DFT results

Q: What does r2SCAN give for NbMo2CrN4 (space group P3m1) (on the lattice of HfMo2CrN4) (remark: doubtful: two programs disagree under PBEsol)?
A: The average distance from the Nb site to its 6 nearest neighbors is 2.225 Å.

Task: estimate the r2SCAN result for HfSn2NbS8 (space group C2/m).
Answer: average distance from the Nb site to its 6 nearest neighbors 2.485 Å

Task: estimate the r²SCAN+D3(BJ) result for VSnNbS6 (space group Cm).
Answer: average distance from the Nb site to its 6 nearest neighbors 2.473 Å